Computed values

NiSi (nickel silicide) [Pmmn, #59], +1.12% shear strain between [001] and [010]
functional: N12-SX
calculated bandgap energy: 0.00 eV
measured: unstrained NiSi (Pnma): band gap 0 eV (metallic, no gap)

ZrW<sub>2</sub>NbC<sub>4</sub> (zirconium tungsten niobium carbide) [C2/m, #12], +1.6% biaxial strain in the (001) plane
functional: r²SCAN
calculated bandgap energy: 0.00 eV

Ti<sub>4</sub>IrRh<sub>3</sub>As<sub>4</sub> (titanium iridium rhodium arsenide) [P-43m, #215]
functional: r²SCAN
calculated bandgap energy: 1.08 eV

Rh-Ag-Cu-Al compound Rh<sub>3</sub>AgCu<sub>2</sub>Al<sub>2</sub> [Pmmm, #47], +1.6% uniaxial strain along [010]
functional: r2SCAN+SOC
calculated bandgap energy: 0.00 eV

FePt2Pd [Pmmm]
functional: WC
calculated bandgap energy: 0.00 eV

Ni<sub>5</sub>CuSb<sub>2</sub> (nickel copper antimonide) [R-3m, #166], R-3m order with 100% unlike pairs
functional: HSE
calculated bandgap energy: 0.00 eV

HfOCl<sub>2</sub> [R3m, #160], at 0.5 GPa
functional: vdW-DF3-opt2
calculated bandgap energy: 2.79 eV

Ca2ZrO4 [I4/mmm]
functional: OFR2
calculated bandgap energy: 3.16 eV